Simulation summary

amorphous In2O3, O atom (of a hydroxyl; neighbours In at 2.10 Å (which has 5 O), In at 2.27 Å (6 O); H at 0.981 Å; 0.98 Å from the defect) at interstitial H (charge +1; as a hydroxyl; nearest metals In at 2.6 Å, In at 2.6 Å, In at 2.6 Å, In at 2.7 Å and In at 2.8 Å), 1 eV broadening, energy scale calibrated to ZnO's measured peak
functional: LAK with a full core hole on r2SCAN geometries
remark: not checked against measurements; a learned potential made the glass
absolute height of the 1st of 3 peaks in the oxygen K-edge absorption spectrum: 1.05 Mb
O K-edge XAS peak cross-section (peak 2 of 3): 0.69 Mb
oxygen K-edge X-ray absorption cross section at peak 3 of 3: 0.37 Mb